First-principles data

HSE06-D3(BJ)//r2SCAN+rVV10 gives a neutral N atom on Si's site in Si(001)-(2×1):H at an in-plane strain of +3.0% (2.51 nm² simulation cell) (remark: r2SCAN+rVV10 missed its lab check) a segregation energy from the ninth atomic layer to the top atomic layer, with that site's H gone to the gas as ½ H2 (negative if favourable) of -1.24 eV.

r2SCAN+rVV10 predicts that a single Pd adatom on the Zn(0001) surface (remark: this method missed its lab check on metal adatoms) has an adsorption energy from the free atom (negative if bound) of -3.428 eV.

ωB97M(2) with measured sublimation enthalpies predicts that the reaction MoO2I2(g) + 7/3 BH3(g) → Mo(s) + 1/3 BI3(g) + 2 BH2OH(g) + HI(g) (remark: the same calculation in ωB97M-V missed its lab check) has a reaction enthalpy at 298 K of -3.29 eV.

rev-vdW-DF2 gives the band of the umbrella of CH3 bonded to N (mixed with the antisymmetric deformation of CH3 bonded to Si; 2 modes per cell) at the reacting site after the step SiMe3* → SiMe2* + Me* (earlier: SiMe3(NMe2) dissociates at its bond to NMe2) on adsorbate-free Ir(111) (slab model with a cell area of 1.0 nm²) (remark: not checked against measurements; the product may have lower forms) an infrared intensity (per cell, field normal to the surface) of 1.3 km/mol.

HSE06 ΔSCF on r2SCAN+rVV10 geometries predicts that a surface Zn atom (bonded to 4 O, and to F of the adsorbate; 1.0 Å below the adsorbate-free surface's top heavy atom) beside reacted NF3 (split into NO (with O from the slab, on O) and 3 × F (on Zn)) on hydroxyl-terminated wurtzite ZnO(0001) with bridging OH at a surface density of 5.6 nm⁻² (0.92 nm⁻² coverage) (remark: its lab check passed, but had no case like this; the slab has an unscreened polarization field; the slab's own field lowers the top's lines by roughly 0.2 eV against the substrate's; its calibration, in a metal, may not carry over; other products may be lower) has a core-level Zn 2p3/2 binding energy (from the vacuum level of the adsorbate-free surface, calibrated to one measured line) of 1024.11 eV.

DD-r2SCAN predicts that the Ge_{Si}–H_{i} complex in α-quartz SiO2 (energetically preferred configuration in each charge state) (remark: not checked against measurements) has a relaxation volume (charge -1, Fermi level at the valence band top) of 38.0 Å³, a relaxation volume (charge -1, Fermi level at the conduction band bottom) of 17.4 Å³, a slope of the formation energy with tensile biaxial strain in the (001) plane (charge -1, Fermi level at the valence band top) of -184 meV/%, a slope of the formation energy with tensile strain under uniaxial stress along [100] (charge -1, Fermi level at the valence band top, minimum over orientations) of -105 meV/% and a slope of the formation energy with tensile strain under uniaxial stress along [100] (charge -1, Fermi level at the valence band top, maximum over orientations) of -36 meV/%.

r2SCAN+rVV10 gives acetylacetone (enol) adsorbed on Ge(110), with one H on each top Ge atom (non-dissociative adsorption, θ = 0.74 nm⁻²) (remark: not checked against measurements) an adsorption energy (negative if bound) of -0.41 eV.

RPBE//rev-vdW-DF2 gives the surface reaction NH* + O* → OH* + N* on the Al/Ru-terminated RuAl(110) surface (remark: not checked against measurements) a reaction energy (each species adsorbed separately) of 0.36 eV.